Simulation summary

* Al2ZrO5 (Cmcm): DFT (r2SCAN) formation energy -3.4 eV per atom
* monoclinic ordered Ta0.5Nb1.5PN (Pm): DFT (PBEsol) formation energy -1.1 eV per atom
* monoclinic ordered Ga0.75Al0.25P0.5As0.5 (Cm): DFT (PBE) formation energy -0.4 eV per atom
* KTlCl2 (P-3m1): PET-OMAD-S (machine-learned potential) formation energy -1.5 eV per atom
* CdSnBr4 (C2/m): PET-OMat-S (machine-learned potential) (remark: doubtful: it includes the strain energy of another functional's geometry) formation energy -0.9 eV per atom
* monoclinic Ga2InSe3 (Cm), isolated sheet, 1-layer-thick film: DFT (LDA) (remark: doubtful: it includes the strain energy of another functional's geometry) formation energy -0.5 eV per atom
* ScGaO3 (R-3): DFT (PBEsol) formation energy -2.7 eV per atom
* monoclinic AlInScN3 (Cm): MACE-MPA-0 (machine-learned potential) formation energy -1.0 eV per atom